Task: estimate the r²SCAN result for an Al–Al defect pair (Al_Hf–Al_Hf) in baddeleyite-type hafnium oxide (charge 0, atom: Hf with 6 O at 1.98 to 2.24 Å, 3.6 Å from the defect).
Answer: Bader charge of Hf (ground state) 2.61 e and change in the Bader charge of Hf (from the perfect crystal) -0.04 e